First-principles data

r²SCAN predicts that ScRe2O6 in P42/mnm has a cell volume per atom of 11.4 Å^3/atom.

Experimentally, Mn2O3 (α, Ia-3) has a Néel temperature of 80 K. r2SCAN+U fit to orders, Monte Carlo predicts that manganese sesquioxide in R-3 (transition: Néel) has a Néel temperature from energy mapping of 149 K.

GGA-PBE gives Ba7Au5P7 in P-6m2 (no spin) a calculated density of 6.82 g cm⁻³, an atomization energy per atom of 3.65 eV per atom and a density of states at the Fermi energy of 0.03 per eV per atom.

r²SCAN gives K2PdC2 in P-3m1 a calculated density of 2.91 g cm⁻³, an E_hull (compound itself excluded from the hull) of -44 meV per atom and an atomization energy per atom of 4.27 eV per atom.

rev-vdW-DF2 predicts that BaPbO2 in Fdd2 has a total magnetic moment per atom of 0.00 μB/atom.

r2SCAN+rVV10 gives Lu3H2O3F in P3m1 a calculated density of 9.47 g cm⁻³, an E_hull (compound itself excluded from the hull) of 23 meV per atom and an atomization energy per atom of 6.15 eV per atom.

r²SCAN gives BaSrCe2O6 in P21/m a calculated density of 6.02 g cm⁻³, an E_hull (compound itself excluded from the hull) of 21 meV per atom and an atomization energy per atom of 6.30 eV per atom.

r2SCAN+rVV10 gives NH4B5O8·4H2O in I-4 a ΔH_f of -1.58 eV per atom.

HSE06 predicts that chromium(II) oxide in R-3m has a ΔH_f of -1.92 eV per atom.

r2SCAN+rVV10 predicts that BaIr2Si2 in P21/c has a theoretical E_gap of 0.00 eV.

r2SCAN+U gives LiFeMoO4 in Imma a cell volume per atom of 10.8 Å^3/atom.

GGA-PBE predicts that CoNiAlSi in P21 has a calculated density of 6.19 g cm⁻³, an E_hull (compound itself excluded from the hull) of 28 meV per atom, an atomization energy per atom of 5.04 eV per atom and a density of states at the Fermi energy of 0.22 per eV per atom.

r2SCAN+rVV10 gives K2LiLuCl6 in Fm-3m a cell volume per atom of 25.6 Å^3/atom.

r²SCAN predicts that VMoAl6 in P4/mmm (no spin) has a calculated density of 4.37 g cm⁻³, an atomization energy per atom of 4.30 eV per atom and a density of states at the Fermi energy of 0.41 per eV per atom.

r²SCAN predicts that BaLaMnO4 in P4/mmm (remark: the magnetic order is undecided) has a largest site-resolved magnetic moment of 3.45 μ_B, a magnetization of 0.03 T, a magnitude of the spin polarization at the Fermi level of 18 % and an energy gain of the FM state over the most stable alternative spin configuration of 0.0 meV per magnetic atom.

In the lab, LiI (NaCl structure, Fm-3m) shows a bulk modulus of 17.1 GPa (298 K, adiabatic). r²SCAN gives lithium iodide in P63/mmc a bulk modulus of 21 GPa.

r²SCAN predicts that Ce3V2N7 in I4/mmm has a total magnetic moment per atom of 0.00 μB/atom.

Experimentally, Bi2O3 (P21/c) has a formation enthalpy of -573.9 kJ/mol. r2SCAN+rVV10 predicts that α-bismuth(III) oxide has a ΔH_f of -1.35 eV per atom.

r²SCAN predicts that Ba2EuAsO6 in Fm-3m has a largest site-resolved magnetic moment of 5.92 μ_B, a magnetization of 0.49 T and an energy gain of the FM state over the most stable alternative spin configuration of 7 meV per magnetic atom.

r²SCAN predicts that Cs2CdMnF6 in Fm-3m has a theoretical E_gap of 2.45 eV.

PBEsol+DMFT at 600 K with a fixed double counting, paramagnetic predicts that LuCoSn in Pnma has a gap in the paramagnetic DMFT spectral function of 0.0 eV, a m*/m_band (DMFT) of 1.5, a DMFT Sommerfeld coefficient C_el/T per formula unit of 7.9 mJ/(mol K²), a maximum instantaneous local moment along a single axis (DMFT) of 1.46 μ_B and a largest dynamically screened local magnetic moment along a single axis in the paramagnetic phase (DMFT) of 0.3 μ_B.

r²SCAN predicts that LiZrGe in P4/nmm has a theoretical E_gap of 0.00 eV.

r2SCAN+rVV10 predicts that BaZnSi in P63/mmc has a G of 36 GPa and an elastic modulus of 87 GPa.

r²SCAN gives Gd3Pd2P4 in R-3m a largest site-resolved magnetic moment of 7.02 μ_B, a magnetization of 0.00 T, a magnitude of the spin polarization at the Fermi level of 0.0 % and an energy gain of the FM state over the most stable alternative spin configuration of -7 meV per magnetic atom.

r2SCAN+rVV10 predicts that La2(CN2)NCl in Cmmm has a ΔH_f of -1.64 eV per atom.

r2SCAN+U gives ZnTiF6 in R-3 a theoretical smallest valence-to-conduction band separation at the same k-point of 4.73 eV.

r²SCAN gives Cd2Ti4N3 in R-3m a ΔH_f of -1.37 eV per atom.

r2SCAN+D4 gives tellurium chloride pentafluoride in Cmcm a ΔH_f of -1.92 eV per atom.

r2SCAN+rVV10 predicts that NaNi3CoO8 in P-3m1 has a total magnetic moment per atom of 0.00 μB/atom.

r2SCAN+rVV10 gives BiAl4Se5 in P1 a ΔH_f of -0.79 eV per atom.

r²SCAN predicts that KCuP2S6 in P1 has a total magnetic moment per atom of 0.00 μB/atom.

HSE06 gives Ag3Au5S4 in P-1 a theoretical smallest valence-to-conduction band separation at the same k-point of 2.28 eV.